Simulation summary

Q: What does r²SCAN give for the neutral nitrogen vacancy (next to 1 Hf and 5 Ti) in Hf2Ti3N5 (I4/mmm, No. 139) (50-atom cell, from the pure elements)?
A: The E_form is 3.01 eV.

Q: What does PET-OMAD-S (machine-learned potential) give for a neutral Mo vacancy (12-fold site) in Mo3B2 (P4/mbm) (30-atom cell, Mo-rich)?
A: The E_form is 1.67 eV.

Q: What does PBE+D3(BJ) give for a neutral S vacancy (next to 2 Ge and 1 Sn) in SnSiGe2S4Se4 (Pm) (24-atom cell, from the pure elements)?
A: The E_form is 1.20 eV.

Q: What does GGA-PBE give for neutral antisite nickel on the iridium sublattice in Ni3IrGe2Si2 (I4mm, No. 107) (32-atom cell, from the pure elements)?
A: The E_form is 0.17 eV.

Q: What does SevenNet-0+D3(BJ) (machine-learned potential) give for the neutral fluorine interstitial in Ga3As2Sb (P3m1, No. 156) (36-atom cell, from the pure elements)?
A: The E_form is -1.97 eV.

Q: What does GGA-PBEsol give for a neutral Mg vacancy in NaMgAs (P4/nmm) (48-atom cell, from the pure elements)?
A: The E_form is 3.08 eV.

Task: estimate the GGA-PBE result for neutral interstitial hydrogen in BaHCl (P4/nmm, No. 129) (24-atom cell, from the pure elements) (remark: doubtful: it includes the strain energy of another functional's geometry).
Answer: E_form 1.86 eV

Task: estimate the GGA-PBEsol result for the neutral tin vacancy in a sheet of SnSb2Te4 (28-atom cell, from the pure elements) (remark: doubtful).
Answer: E_form 1.39 eV

Q: What does GGA-PBE give for the neutral indium vacancy in zinc-blende InSb (32-atom cell, In-rich) (remark: doubtful)?
A: The E_form is 1.99 eV.

Task: estimate the PET-OMAD-S (machine-learned potential) result for the neutral mercury vacancy (site 1 of 2) in CdHg5Te6 (P31m, No. 157) (36-atom cell, from the pure elements).
Answer: E_form 1.39 eV

Q: What does r²SCAN give for the neutral nitrogen vacancy (next to 2 In and 4 Sc) in YSc6InN8 (Cmmm, No. 65) (32-atom cell, from the pure elements) (remark: doubtful: it includes the strain energy of another functional's geometry)?
A: The E_form is 2.86 eV.

Task: estimate the GGA-PBEsol result for the neutral germanium vacancy (site 4 of 7) in Ge7Si3 (R3m, No. 160) (30-atom cell, Ge-rich) (remark: doubtful: it includes the strain energy of another functional's geometry).
Answer: E_form 2.70 eV

Q: What does r²SCAN give for a neutral Pd vacancy in PdNiAs (P31m) (27-atom cell, from the pure elements) (remark: doubtful: it includes the strain energy of another functional's geometry)?
A: The E_form is 0.43 eV.

Task: estimate the r²SCAN result for neutral antisite gallium on the antimony sublattice (next to 2 Ga and 2 In) in In5Ga2AlSb8 (Amm2, No. 38) (32-atom cell, from the pure elements).
Answer: E_form 1.45 eV

Task: estimate the GGA-PBE result for neutral antisite niobium on the indium sublattice in Nb2InC MAX phase (32-atom cell, from the pure elements).
Answer: E_form 0.67 eV

Task: estimate the PET-OMat-S (machine-learned potential) result for neutral antisite indium on the manganese sublattice in LiMn2InTe4 (I-42m, No. 121) (32-atom cell, from the pure elements).
Answer: E_form -0.40 eV